Simulation summary

| Compound | Symmetry | Case | Method | Work function [eV] | expt. |
|---|---|---|---|---|---|
| Ni2Cu3Al5(010) surface | Cm | slab thickness = 6.0 Å | GGA-PBEsol | 4.76 | - |
| TaSe2 | - | neutral Ta vacancy in a sheet, 36-atom cell | r²SCAN | 4.99 | - |
| ordered NiGe0.5Si0.5(001) surface | P2_1/m | slab thickness = 11.3 Å | GGA-PBEsol | 4.49 | - |
| TiPdGe(10-10) surface | P-62m | slab thickness = 3.8 Å | GGA-PBE | 4.54 | - |
| ScGe(010) surface | Cmcm | slab thickness = 10.1 Å | LDA | 3.12 | - |
| YB6(111) surface | Pm-3m | slab thickness = 9.3 Å | GGA-PBEsol | 4.57 | YB6 (Pm-3m): work function = 2.22 eV (thermionic emission) |
| TiVTe4 | P2/m | isolated sheet, 2-layer stack | LDA | 4.94 | - |
| PtPdGeSi(100) surface | Pmn2_1 | slab thickness = 7.1 Å | LDA | 4.83 | - |